Computed values

Cu3 S4 Ti1 [I-42m]; PBEsol; energy of formation -0.63 eV per atom
Ba2 Bi1 Br1 Ca2 Te2 [I4/mmm]; LDA (remark: doubtful: it includes the strain energy of another functional's geometry); energy of mixing from Ba4BiTe2Br and Ca4BiTe2Br in the I4/mmm structure 69.99 meV/atom
Ag1 Cu1 In2 Te4 [I-4]; r2SCAN; lowest optical phonon at the zone centre (negative if imaginary) 39.80 cm⁻¹; mean lattice thermal conductivity at 300 K 3.497 W/(m K); lattice thermal conductivity across the c axis at 300 K 3.506 W/(m K); lattice thermal conductivity along the c axis at 300 K 3.479 W/(m K); mean lattice thermal conductivity at 300 K with a single isotope of each element 3.514 W/(m K)
Hg3 Mg1 S1 Se3 [Pm]; r2SCAN (remark: doubtful: the gap is so narrow that the bands may be inverted); mean electron mass 0.04 electron masses